Hg1 S2 Tb4 (Cmcm) was studied in r2SCAN meta-GGA, where its incompressibility equals 80 GPa.
Within r2SCAN meta-GGA, Cu4 Mg9 Y11 (Cmmm) is found to have an incompressibility of 49 GPa.
Co1 F40 Ga8 Sn7 (C2) was studied in r2SCAN meta-GGA, where its incompressibility equals 25 GPa.
In5P3S3 (Cm) was studied in r2SCAN+rVV10, where its incompressibility equals 44 GPa.
Within r2SCAN+rVV10, TaNb3Se2 (C2/m) is found to have an incompressibility of 138 GPa.
Ca1 La4 O13 Si3 (P63) was studied in r2SCAN meta-GGA, where its incompressibility equals 122 GPa.
Mg7 Ni1 O8 (P4/mmm) was studied in r2SCAN+U, where its incompressibility equals 171 GPa.
Co15 Ge16 In1 Mg16 (I-42m) was studied in r2SCAN meta-GGA, where its incompressibility equals 87 GPa.